Calculated properties

According to r2SCAN meta-GGA, Pd2Zn intermetallic (Pnma) has a shear modulus of 52 GPa and a Young's modulus of 142 GPa.